Calculations on SrGaF5 in C2/c with r²SCAN yield a strontium phonon band centre of 149 cm⁻¹, a gallium phonon band centre of 258 cm⁻¹ and a fluorine phonon band centre of 284 cm⁻¹.
With r2SCAN+rVV10, we obtain for Bi1 Cr1 Se3 in P21/m a first moment of the normalized phonon density of states of 141 cm⁻¹, a Debye temperature from the mean phonon frequency of 271 K, a widest phononic band gap of 11 cm⁻¹, a ZPVE of 26.2 meV atom⁻¹ and a specific heat at constant volume at 298 K of 0.239 kJ/(kg K).